Calculated properties

- InSn (I41md, No. 109): r2SCAN, from the optical spectrum free-carrier plasma frequency ω_p 7.75 eV
- α-Ta5Si3 (I4/mcm, No. 140), wavelength: 633, thickness: 10: r2SCAN, from the optical spectrum free-carrier plasma frequency ω_p 4.01 eV
- Cs2LiCu5Se6 (P42/nnm, No. 134): r2SCAN, from the optical spectrum free-carrier plasma frequency ω_p 2.03 eV
- Ca4MgNi (F-43m, No. 216): r2SCAN, from the optical spectrum free-carrier plasma frequency ω_p 2.40 eV
- In2MoS2 (P-6m2): r2SCAN, from the optical spectrum free-carrier plasma frequency ω_p 6.03 eV
- Ba3C6F5 (P3m1, No. 156): r2SCAN, from the optical spectrum free-carrier plasma frequency ω_p 3.14 eV
- MgZr2N3 (I41/amd): r2SCAN, from the optical spectrum free-carrier plasma frequency ω_p 4.85 eV
- Sc7O2N5 (C2/m, No. 12), wavelength: 633, thickness: 10: PBEsol, from the optical spectrum free-carrier plasma frequency ω_p 4.79 eV
- Mg4Ti2Ta3N9 (C2/m, No. 12): r2SCAN, from the optical spectrum free-carrier plasma frequency ω_p 3.56 eV
- Ni15Zn4As (P4/mmm): r2SCAN, from the optical spectrum free-carrier plasma frequency ω_p 3.60 eV
- Ag4Bi3 (Immm, No. 71): r2SCAN, from the optical spectrum free-carrier plasma frequency ω_p 5.79 eV
- TaNb5C6 (C2/m, No. 12): r2SCAN, from the optical spectrum free-carrier plasma frequency ω_p 6.96 eV